Simulation summary

reduced-density amorphous InGaZnO4 (ρ = 4.75 g cm⁻³), Zn atom (bonded to 4 O; 3.86 Å from the defect) at interstitial H (charge -1; as H on metal; nearest metals Zn at 1.6 Å, Zn at 1.7 Å, Ga at 3.7 Å, In at 3.8 Å and Zn at 3.9 Å); r2SCAN (remark: such values missed their lab check; a learned potential made the glass; usually not the lowest form at this charge; includes a lasting rearrangement of the glass); ⁶⁷Zn NMR quadrupolar coupling parameter C_Q -21.2 MHz; η (EFG) 0.27
amorphous In-Ga-Zn-O (In:Ga:Zn = 1:1:2), Zn atom (bonded to 4 O; to 5 O without the defect; 2.42 Å from the defect) at an O vacancy holding two H (charge +2; as one H on metal and a hydroxyl; the missing O was bonded to 1 In, 1 Ga and 2 Zn; nearest metals In at 2.0 Å, Zn at 2.2 Å, Zn at 2.4 Å, Ga at 2.6 Å and Zn at 3.5 Å); HSE06 on r2SCAN geometries (remark: such values missed their lab check; a learned potential made the glass; includes a lasting rearrangement of the glass); ⁶⁷Zn NMR quadrupolar coupling parameter C_Q -22.2 MHz
amorphous InZnO_x (In/Zn = 1/3), Zn atom (bonded to 4 O at 1.94 to 2.04 Å), quenched structure 2, no defects; HSE06 on r2SCAN geometries (remark: such values missed their lab check; a learned potential made the glass); ⁶⁷Zn NMR quadrupolar coupling parameter C_Q 15.3 MHz
amorphous InZnO_x (In/Zn = 1/5), Zn atom (bonded to 4 O; 3.89 Å from the defect) at an O vacancy (charge +2; the missing O was bonded to 4 Zn; nearest metals Zn at 1.9 Å, Zn at 2.0 Å, Zn at 2.1 Å, Zn at 2.5 Å and Zn at 2.9 Å); r2SCAN (remark: such values missed their lab check; a learned potential made the glass); ⁶⁷Zn NMR quadrupolar coupling parameter C_Q 22.4 MHz; η (EFG) 0.59